First-principles data

HSE06 hybrid DFT run on B1 ZrN finished: theoretical band gap = 0.00 eV; vs measured: band gap 0 eV (NaCl type, a metal, no gap)
PBEsol+DMFT run on Ti4GeC2P in P-6m2 finished: theoretical band gap = 0.00 eV
TM run on MnMoVGe in F-43m, No. 216 (remark: not the ground state; doubtful) finished: theoretical band gap = 0.00 eV
HSE06 hybrid DFT run on FePtCo2Mn4Pd4 in P1, 2 + 2 superlattice (remark: not the ground state) finished: theoretical band gap = 0.00 eV